Calculated properties

DD-PBE0 on HSE06 geometries gives N on O's site next to a vacancy of In in InGaZnO4 in P2/m (Ga and Zn ordered in rows, charge 0, spin 1, on the In site with 6 O at a mean 2.19 Å and the O site with 1 Ga and 3 In at a mean 2.15 Å, about C1 symmetry, nucleus: In with 5 O at 2.10 to 2.24 Å and 1 N at 2.36 Å, 2.36 Å from the atom with the most spin) (remark: the isotropic part lacks core polarization) an isotropic part of the ¹¹⁵In hyperfine interaction of 149 MHz and a ¹¹⁵In dipolar hyperfine coupling T (A∥ = A_iso + 2T) of 13.5 MHz.
BEEF-vdW on rev-vdW-DF2 geometries gives an ordered monolayer of the silanetriol C12H12O3Si (O-H* + R-Si(OH)3 → O-Si(OH)2R* + H2O, R = biphenyl-4-yl) on OH-terminated α-quartz SiO2(0001) with 9.7 geminal OH groups per nm² (3.25 molecules per nm², 2 per cell) (remark: not checked against measurements; the silanes aren't cross-linked) a reaction energy per molecule relative to the uncoated surface and gas-phase molecules (negative = favorable) of -0.69 eV.